rhombohedral barium thulium lutetium oxide Ba3Tm2Lu2O9 (R3, #146); r²SCAN (remark: 4f moments left out); net magnetic moment 0.0 μB per atom
rhombohedral scandium bismuth antimonide Sc2BiSb (R-3m, #166); r²SCAN; net magnetic moment 0.0 μB per atom
ScGaS3 (Cc); r²SCAN; net magnetic moment 0.0 μB per atom
monoclinic AgCuSb2Se4 (P21/m, #11); r²SCAN; net magnetic moment 0.0 μB per atom
monoclinic AgMgBeAlTe4 (Pc, #7); HSE; net magnetic moment 0.0 μB per atom
orthorhombic RbGeSbO5 (Pna21, #33); r²SCAN; net magnetic moment 0.0 μB per atom
tetragonal Mg6GeSb (P4/nmm, #129); r²SCAN; net magnetic moment 0.0 μB per atom
tetragonal barium hafnium sulfide Ba5Hf4S13 (I4/mmm, #139); HSEsol; net magnetic moment 0.0 μB per atom
Ru4AlSi3 (P4/mmm); r²SCAN; net magnetic moment 0.0 μB per atom
monoclinic lithium lead magnesium oxide Li2PbMg3O6 (C2/m, #12); r²SCAN; net magnetic moment 0.0 μB per atom
tetragonal titanium molybdenum silicide TiMoSi4 (P4/mmm, #123); GGA-PBEsol; net magnetic moment 0.0 μB per atom
rhombohedral Y-Rh-Cu compound Y2Rh3Cu (R-3m, #166); MS2; net magnetic moment 0.0 μB per atom